First-principles data

| compound | symmetry | system | method | remark | result |
|---|---|---|---|---|---|
| the aqueous cleavage of the Si-N bond of Si(NH2)2(OH)-NH2 (a cluster model of silicon nitride) by acid hydrolysis with H3O⁺ | - | 3 further explicit waters, etchant at 1 mol/L, associative path | ωB97M-V/SMD//B3LYP-D4 | this method missed its lab check | relative electronic energy of TS2 (H transfer, separated reactants as zero) -87.2 kJ mol⁻¹; INT2 (adduct) electronic energy relative to infinitely separated reactants -86.5 kJ mol⁻¹; electronic energy of the third transition state (2 hydrogen transfers) with respect to the isolated reactants -78.1 kJ mol⁻¹; ΔE_elec of the adduct intermediate Int3 vs. separated reactants -171.7 kJ mol⁻¹ |
| a free-standing (111) film of 5 cation layers cut from monoclinic (P21/c) Hf0.5Zr0.5O2 | - | Hf and Zr in alternate planes, with 3 HCl taken up on each face per 49 Å² cell | r2SCAN+rVV10 | not checked against measurements | γ_surf (mean of both faces, relative to the crystal and free HCl at 0 K) 0.06 J/m2; energy measured from the monoclinic (P21/c) bulk and a reservoir of free HCl at 0 K 19.5 meV per cation |
| wurtzite gallium mononitride | No. 186 | Be-on-Ga substitution neighboring a N monovacancy (Be_Ga–V_N), most stable geometry for each charge state | r²SCAN | not checked against measurements | lowest of the three principal elastic dipole components, charge +2, Fermi level pinned to the VBM (positive = lattice dilation) -1.8 eV; elastic dipole P_mid (intermediate eigenvalue, positive for outward expansion of the crystal), charge +2, EF = VBM 5.2 eV; P_max(q = +2, EF = E_VBM), largest eigenvalue of the elastic dipole tensor (positive = expansion) 9.3 eV |
| Ge(111), with one H on each top Ge atom | - | etch step (*Ge)GeF3 + HF(g) + H2O(g) → *GeH + GeF4(g) + H2O(g) (HF breaking the last Ge-Ge back bond, with H2O as the proton's relay; once the site has reacted with 2 HF), 1.25 nm² cell | HSE06-D3(BJ)//r2SCAN+rVV10 with a ωB97M-V cluster correction | not checked against measurements; a better way to the gas may need less; may include the relief of strain in an etched pit; other bonds change too; the product probably lies well above its usual form | E(both gaseous products desorbed) − E(both adsorbed) 0.91 eV |